Calculated properties

gas-phase reaction HfCl4(py) → HfCl4 + pyridine, py: pyridine; a collision-limit estimate on r2SCAN-D4//PBE0-D3(BJ) (remark: not checked against measurements); log₁₀ of the upper-bound high-pressure-limit rate coefficient in s⁻¹ at 200 °C 7.8; log₁₀ of the upper-bound high-pressure-limit rate coefficient in s⁻¹ at 300 °C 9.6; log₁₀ of the upper-bound high-pressure-limit rate coefficient in s⁻¹ at 400 °C 10.8
gas-phase reaction PH2(NMe2) → PH2 + NMe2; a collision-limit estimate on PBE0-D3(BJ) (remark: not checked against measurements); log₁₀ of the upper-bound high-pressure-limit rate coefficient in s⁻¹ at 200 °C -10.4; log₁₀ of the upper-bound high-pressure-limit rate coefficient in s⁻¹ at 300 °C -5.4; log₁₀ of the upper-bound high-pressure-limit rate coefficient in s⁻¹ at 400 °C -1.9
gas-phase reaction SiFCl3 → SiCl3 + F; a collision-limit estimate on ωB97M-V//PBE0-D3(BJ) (remark: not checked against measurements); log₁₀ of the upper-bound high-pressure-limit rate coefficient in s⁻¹ at 200 °C -53.4; log₁₀ of the upper-bound high-pressure-limit rate coefficient in s⁻¹ at 300 °C -41.0; log₁₀ of the upper-bound high-pressure-limit rate coefficient in s⁻¹ at 400 °C -32.3
gas-phase reaction Mo(tBu)F5 → MoF5 + tBu; a collision-limit estimate on ωB97M-V//PBE0-D3(BJ) (remark: not checked against measurements; unsure, as CCSD(T) disagrees; at the collision or kT/h limit); log₁₀ of the upper-bound high-pressure-limit rate coefficient in s⁻¹ at 400 °C 13.1
the gas-phase reaction InMe2(OSiH3) → InMe(OSiH3) + Me; a collision-limit estimate on PBE0-D3(BJ) (remark: not checked against measurements); log₁₀ of the upper-bound high-pressure-limit rate coefficient in s⁻¹ at 200 °C -9.8; log₁₀ of the upper-bound high-pressure-limit rate coefficient in s⁻¹ at 300 °C -4.9; log₁₀ of the upper-bound high-pressure-limit rate coefficient in s⁻¹ at 400 °C -1.5
gas-phase reaction ZnMe(OSiH3) → ZnMe + OSiH3; a collision-limit estimate on ωB97M-V//PBE0-D3(BJ) (remark: not checked against measurements); log₁₀ of the upper-bound high-pressure-limit rate coefficient in s⁻¹ at 200 °C -32.5; log₁₀ of the upper-bound high-pressure-limit rate coefficient in s⁻¹ at 300 °C -23.8; log₁₀ of the upper-bound high-pressure-limit rate coefficient in s⁻¹ at 400 °C -17.6
gas-phase reaction MoCl4(NCMe)2 → MoCl4(NCMe) + MeCN, NCMe: acetonitrile; a collision-limit estimate on ωB97M-V//PBE0-D3(BJ) (remark: not checked against measurements); log₁₀ of the upper-bound high-pressure-limit rate coefficient in s⁻¹ at 200 °C 12.4
gas-phase reaction MoBr3 → MoBr2 + Br; a collision-limit estimate on ωB97M-V//PBE0-D3(BJ) (remark: not checked against measurements); log₁₀ of the upper-bound high-pressure-limit rate coefficient in s⁻¹ at 200 °C -16.9; log₁₀ of the upper-bound high-pressure-limit rate coefficient in s⁻¹ at 300 °C -11.0; log₁₀ of the upper-bound high-pressure-limit rate coefficient in s⁻¹ at 400 °C -6.8
gas-phase reaction NbMeF4 → NbF4 + Me; a collision-limit estimate on PBE0-D3(BJ) (remark: not checked against measurements); log₁₀ of the upper-bound high-pressure-limit rate coefficient in s⁻¹ at 200 °C -6.8; log₁₀ of the upper-bound high-pressure-limit rate coefficient in s⁻¹ at 300 °C -2.5; log₁₀ of the upper-bound high-pressure-limit rate coefficient in s⁻¹ at 400 °C 0.6
the gas-phase reaction [Ca(NH2)2]2 → 2 Ca(NH2)2; a collision-limit estimate on CCSD(T)//PBE0-D3(BJ) (remark: not checked against measurements); log₁₀ of the upper-bound high-pressure-limit rate coefficient in s⁻¹ at 200 °C -14.5; log₁₀ of the upper-bound high-pressure-limit rate coefficient in s⁻¹ at 300 °C -8.5; log₁₀ of the upper-bound high-pressure-limit rate coefficient in s⁻¹ at 400 °C -4.3
the gas-phase reaction Rh(iPr-amd)(C2H4)2 → Rh(C2H4)2 + iPr-amd, iPr-amd: N,N'-diisopropylacetamidinato; a collision-limit estimate on PBE0-D3(BJ) (remark: not checked against measurements); log₁₀ of the upper-bound high-pressure-limit rate coefficient in s⁻¹ at 200 °C -11.9; log₁₀ of the upper-bound high-pressure-limit rate coefficient in s⁻¹ at 300 °C -6.2; log₁₀ of the upper-bound high-pressure-limit rate coefficient in s⁻¹ at 400 °C -2.2
the gas-phase reaction Zr(OMe)4(NH3) → Zr(OMe)4 + NH3; a collision-limit estimate on CCSD(T)//PBE0-D3(BJ) (remark: not checked against measurements); log₁₀ of the upper-bound high-pressure-limit rate coefficient in s⁻¹ at 200 °C 10.3; log₁₀ of the upper-bound high-pressure-limit rate coefficient in s⁻¹ at 300 °C 11.3; log₁₀ of the upper-bound high-pressure-limit rate coefficient in s⁻¹ at 400 °C 12.0
gas-phase reaction InCl2(OH) → InCl2 + OH; a collision-limit estimate on ωB97M(2)//PBE0-D3(BJ) (remark: not checked against measurements); log₁₀ of the upper-bound high-pressure-limit rate coefficient in s⁻¹ at 200 °C -20.8; log₁₀ of the upper-bound high-pressure-limit rate coefficient in s⁻¹ at 300 °C -14.1; log₁₀ of the upper-bound high-pressure-limit rate coefficient in s⁻¹ at 400 °C -9.4
gas-phase reaction ScCp2(OH) → ScCp2 + OH; a collision-limit estimate on CCSD(T)//PBE0-D3(BJ) (remark: not checked against measurements); log₁₀ of the upper-bound high-pressure-limit rate coefficient in s⁻¹ at 200 °C -37.1; log₁₀ of the upper-bound high-pressure-limit rate coefficient in s⁻¹ at 300 °C -27.6; log₁₀ of the upper-bound high-pressure-limit rate coefficient in s⁻¹ at 400 °C -20.9
gas-phase reaction Rh(thd)(C2H4)2 → Rh(thd)(C2H4) + C2H4, thd: 2,2,6,6-tetramethyl-3,5-heptanedionato; a collision-limit estimate on PBE0-D3(BJ) (remark: not checked against measurements); log₁₀ of the upper-bound high-pressure-limit rate coefficient in s⁻¹ at 200 °C -0.1; log₁₀ of the upper-bound high-pressure-limit rate coefficient in s⁻¹ at 300 °C 3.2; log₁₀ of the upper-bound high-pressure-limit rate coefficient in s⁻¹ at 400 °C 5.6
the gas-phase reaction VCp2 → VCp + Cp; a collision-limit estimate on r2SCAN-D4//PBE0-D3(BJ) (remark: not checked against measurements); log₁₀ of the upper-bound high-pressure-limit rate coefficient in s⁻¹ at 200 °C -33.1; log₁₀ of the upper-bound high-pressure-limit rate coefficient in s⁻¹ at 300 °C -23.7; log₁₀ of the upper-bound high-pressure-limit rate coefficient in s⁻¹ at 400 °C -17.2